First-principles data

Cu2ZnSiSeS3(001) surface in Cm / r2SCAN+rVV10 / semilocal electron affinity 3.29 eV / semilocal ionisation energy 4.76 eV
CaNb2O6 in Pnma / r2SCAN meta-GGA / electron self-trapping energy 0.27 eV / depth of the self-trapped electron's level 0.75 eV / self-trapping energy of an electron on a metal or metalloid 0.27 eV
PaC2(110) surface in I4/mmm / r2SCAN+rVV10 / work function 2.35 eV
α″-Fe8N(103) surface / r2SCAN meta-GGA / surface energy 2.35 J/m²
ordered BaZr0.5Ti0.5O3 in Fm-3m / r2SCAN meta-GGA / volume 13.7 Å³ per atom
LiNi5Si3 in P63/mcm / r2SCAN meta-GGA / formation energy -0.44 eV per atom
Ba2MnRuO6(11-20) surface in R-3m / r2SCAN meta-GGA / surface energy 1.02 J/m²
Ba7Sr8NiO16(10-1) surface in C2/m / r2SCAN meta-GGA (remark: perhaps lowered by a distortion) / surface energy 0.44 J/m²
Ba3Si4P6 in P21/m / r2SCAN meta-GGA / formation energy -0.82 eV per atom
Na2SnO2 in P-1 / r2SCAN+rVV10 / energy of the cheapest swap of two unlike atoms 1.14 eV
CaIrAl4Si2(001) surface in P4/mmm / r2SCAN meta-GGA / surface energy 0.99 J/m²
MgRu4Sn3 in I4/mmm / r2SCAN meta-GGA / density 10.22 g/cm³ / energy above competing phases 10 meV/atom / cohesive energy 4.72 eV/atom / states at Fermi level 0.30 per eV per atom